| Compound | Symmetry | System | Theory | Remark | Result |
|---|---|---|---|---|---|
| Y6Pd2LiZn3 | I4mm, No. 107 | - | MACE-MPA-0 (machine-learned potential) | - | c44 32.48 GPa; polycrystalline Poisson's ratio ν (Hill average) 0.276; polycrystalline longitudinal sound velocity 4.138 km/s; vt (polycrystal) 2.303 km/s; Debye temperature ΘD from the average sound velocity 269.3 K |
| CdB2GeO6 | R-3, No. 148 | - | r2SCAN | - | cell parameter a 4.695 angstrom; lattice constant c 15.23 angstrom; ρ 5.185 g/cm3; average distance from each atom to its closest neighbor 1.521 angstrom |
| GaCl2Br | C2/m, No. 12 | 6 GPa | sX-LDA | - | calculated minimum direct band gap 4.674 eV |
| Au2Al2SSe3 | C2, No. 5 | - | LDA | doubtful: it includes the strain energy of another functional's geometry | formation energy -0.5 eV atom⁻¹ |
| Zr2VSi2 | P4/mbm, No. 127 | using the Nb2VSi2 cell parameters | r2SCAN | - | basal-plane resistivity due to electron-phonon scattering at 300 K 12.71 μΩ·cm; c-axis ρe-ph at 300 K 14.43 μΩ·cm; electron-phonon coupling constant λ 0.150; electron mean free path (EMFP) at 300 K 13.57 nm |
| Pb7C3 | Imm2, No. 44 | - | LDA | - | atomic volume 24 Å3/atom |
| ZrTa2C | Cmmm, No. 65 | +2% (001) biaxial strain | HSE06 | - | lowest optical phonon frequency at Γ (imaginary shown as negative) 120.3 1/cm |
| BaBO3 | P1, No. 1 | 3 GPa | HISS | - | atomic volume 14 Å3/atom |
| Sr2Ag6Al3Ga | P-6m2, No. 187 | - | HSE06 | - | formation energy -0.2 eV atom⁻¹ |
| InAl2NAs2 | Imm2 | - | r2SCAN | - | atomic volume 20 Å3/atom |
| Pd3MgIn2 | P-3m1, No. 164 | - | PET-OMAD-S (machine-learned potential) | - | atomic volume 17 Å3/atom |
| AgSc2AsSe2 | I-4m2, No. 119 | - | PET-OMat-S (machine-learned potential) | - | c44 7.86 GPa; polycrystalline Poisson's ratio ν (Hill average) 0.438; polycrystalline longitudinal sound velocity 3.671 km/s; vt (polycrystal) 1.217 km/s; Debye temperature ΘD from the average sound velocity 135.2 K |
| PdPt5Ag2 | Immm, No. 71 | uniaxial strain ∥ [001]: -0.8% | r2SCAN | without LO-TO splitting | top zone-centre optical mode 214 1/cm |
| K2SrSnS4 | I-42m | -3% biaxial strain in the (001) plane | r2SCAN | - | cell parameter a 7.469 angstrom; lattice constant c 7.380 angstrom; ρ 3.330 g/cm3; average distance from each atom to its closest neighbor 2.655 angstrom; shortest center-to-vertex distance in the K coordination polyhedron 3.098 angstrom; longest center-to-vertex distance in the K coordination polyhedron 3.735 angstrom |
| RuSi4P4 | P1, No. 1 | - | HSE06 | - | calculated minimum direct band gap 2.425 eV |
| BaO3 | Aea2, No. 41 | - | PBE0+SOC | - | atomic volume 17 Å3/atom |